First-principles data

When the point defect P_Bi in tetragonal scheelite VBiO4 (1 in 4) is calculated with HSE06 hybrid DFT, the theoretical largest energy gap near the Fermi level is 2.970 eV and the theoretical HOMO-LUMO energy gap ΔE_HL is 2.970 eV.
When Al3MnY3Ge2 in P-62m, no. 189 is calculated with PBEsol+DMFT, the largest lasting magnetic moment of any d shell in the paramagnetic regime is 2.154 μB and the maximum equal-time d-shell moment is 2.692 μB.
We ran PBEsol+U on Co2CuSrF8 in Cmmm, no. 65 and found that its largest atomic spin magnetic moment is 2.793 μB.
We ran DFT (PBEsol) on the point defect Mo_Cr in Fe2CrV in F-43m, no. 216 (1 in 8) and found that its unit cell dimension a is 5.656 Å, its avg. dopant–NN distance (8 neighbors) is 2.494 Å and its change in average atomic volume is 1.281 %.
We ran HSE06 hybrid DFT on the point defect As_P (site 2 of 2) in B2PSb in R3m, no. 160 (1 in 18) and found that its theoretical largest energy gap near the Fermi level is 0.903 eV and its theoretical HOMO-LUMO energy gap ΔE_HL is 0.903 eV.
When the (010) surface of SrCoTeO5 in C2/c (9.4 Å film) is calculated with PBEsol+DMFT, the largest lasting magnetic moment of any d shell in the paramagnetic regime is 2.883 μB and the maximum equal-time d-shell moment is 2.923 μB.
We ran DFT (PBEsol) on the point defect Li_Ag in CsCl-type CdAg (25% Li) and found that its electronic density of states near the Fermi level (within about 0.4 eV) is 0.257 states/eV per atom.
When NiBaO2 in P3_121, no. 152 is calculated with HSE06 hybrid DFT, the theoretical bandgap energy is 2.51 eV.
When Mn2Cr3AlSe8 in R-3m is calculated with MS-PBEl, the largest atomic spin magnetic moment is 4.370 μB.
We ran SOGGA11 on the point defect Cr_Fe (next to 2 Co, 4 Fe, 2 Ni and 4 Pt) in Ni3Pt4Co3Fe6 in Cmmm, no. 65 (1 in 12) (remark: doubtful: it includes the strain energy of another functional's geometry) and found that its substitutional energy is 0.13 eV.
We ran sX-LDA on the point defect Se_P in a sheet of AlLiP2S6 (1 in 8) (remark: doubtful) and found that its theoretical largest energy gap near the Fermi level is 1.326 eV.
When V substituting for Pt in PtN2 in Pa-3 (1 in 8) is calculated with HSE06 hybrid DFT (remark: doubtful), the total spin magnetic moment of the cell is 1 μB.
When the ScYO4 (010) surface in Cm, no. 8 (5.3 Å film) is calculated with vdW-DF3-opt1, the theoretical smallest valence-to-conduction band gap at the same k-point is 2.218 eV.
We ran HSE06 hybrid DFT on the point defect Ga_Zn (site 1 of 2) in Zn2HgMgTe4 in I-4, no. 82 (1 in 8) (remark: doubtful) and found that its substitutional energy is 1.35 eV.
When NbTaTi2Te2 in P4mm, no. 99 is calculated with r²SCAN+D3(BJ), the atomic volume is 20.9 Å³ per atom.
We ran HSE06 hybrid DFT on the (11-20) surface of Co2AgAl in P-6m2 (4.0 Å film) (remark: doubtful: the run may have ended in a false, metastable or unconverged electronic or spin state) and found that its vacuum work function is 4.23 eV.
We ran r2SCAN meta-GGA on AgTeO3 in P2_1/m, no. 11 and found that its unit cell dimension a is 5.484 Å, its lattice constant b is 7.412 Å and its c is 6.940 Å.
When the TiWO4 (010) surface in P2_12_12, no. 18 (9.9 Å film) is calculated with HSEsol, the CBM depth below vacuum is 4.40 eV.
We ran r2SCAN meta-GGA on the point defect Sn_Al in Al2ZnSc2 in P4/mbm, no. 127 (1 in 16) and found that its electronic density of states near the Fermi level (within about 0.4 eV) is 0.466 states/eV per atom.
We ran r²SCAN+D3(BJ)-ATM on the point defect F_O in PdRb2O2 in Immm, no. 71 (1 in 14) and found that its total spin magnetic moment of the cell is 1 μB and its largest atomic spin magnetic moment is 0.597 μB.
We ran SevenNet-0 (machine-learned potential) on Co8FeY2Lu in R3m, no. 160 and found that its bulk modulus K is 103 GPa.
When the ZnAgNiLa2 (010) surface in P2_1/m, no. 11 (9.0 Å film) is calculated with r2SCAN meta-GGA, the γ_surf is 1.00 J/m².
When the point defect Bi_Se (next to 2 Pb and 4 Sn) in SnPbSe2 in P-1, no. 2 (1 in 12) is calculated with MS-B86bl (remark: doubtful: it includes the strain energy of another functional's geometry), the substitutional energy is 1.39 eV.
When the Al3In2P3Sb2 (11-20) surface in R3m, no. 160 (8.3 Å film) is calculated with DFT (PBEsol), the CBM depth below vacuum is 4.19 eV.
When the CsBr3 (11-20) surface in R-3m, no. 166 (16.0 Å film) is calculated with DFT-LDA, the CBM depth below vacuum is 4.68 eV.
We ran DFT (PBEsol) on Ru7Ta6 in R-3m, no. 166 and found that its bulk modulus K is 277 GPa.
We ran SOGGA11 on the point defect V_Si^0 (site 1 of 3) in SnSi5Ge6 in P2, no. 3 (24-atom cell) and found that its theoretical HOMO-LUMO energy gap ΔE_HL is 0.000 eV.
When the MnInF3 (100) surface in C2/m, no. 12 (10.8 Å film) is calculated with HSE06 hybrid DFT (remark: not the ground state), the largest atomic spin magnetic moment is 4.395 μB.
When the CuAu8 (001) surface in I4/mmm, no. 139 (7.9 Å film) is calculated with r²SCAN+D3(BJ) (remark: doubtful: it includes the strain energy of another functional's geometry), the γ_surf is 1.53 J/m².
We ran DFT (PBEsol) on the MnSc6As2 (10-10) surface in P-62m, no. 189 (6.2 Å film) and found that its electronic density of states near the Fermi level (within about 0.2 eV) is 1.185 states/eV per atom.
We ran r²SCAN+SOC on the L21 InAu2Th (110) surface (12.5 Å film) and found that its electronic density of states near the Fermi level (within about 0.2 eV) is 0.548 states/eV per atom.
We ran vdW-DF3-opt2 on the Al2CuTi3 (001) surface in P2/m, no. 10 (6.8 Å film) and found that its vacuum work function is 4.42 eV.